formula  symmetry  case  experiment  functional  result
LaAgPbSb  P4/nmm, no. 129  +3% biaxial strain in the (110) plane  -  LDA  DOS near E_F (about ±0.2 eV) 0.517 states/eV per atom; E_strain 15.41 meV/atom; average in-plane stress (tensile positive) 3.057 GPa
TiNbCo6  P4/mmm, no. 123  -  -  GGA-PBE  DOS near E_F (about ±0.2 eV) 0.987 states/eV per atom
Pt2PdNiSi4  Pm  -1.5% biaxial strain in the (010) plane, other dimensions held  -  AM05  DOS near E_F (about ±0.2 eV) 0.245 states/eV per atom
MnAs  P63/mmc, no. 194  -  ordered moment 3.5 μB (NiAs type, powder, for Mn, 130 K, magnetic form factor extrapolated to zero scattering vector, neutron diffraction)  GGA-PBE  DOS near E_F (about ±0.2 eV) 0.678 states/eV per atom; average v_F 3.369 10⁵ m/s; electron spin polarization in an energy window around E_F -18.33 %; max. atomic spin moment m_s 2.782 μB